DFT-r2SCAN predicts that RuCu2Ag (F-43m) has a lowest zone-center optical phonon frequency (negative if imaginary) of 142.1 cm⁻¹.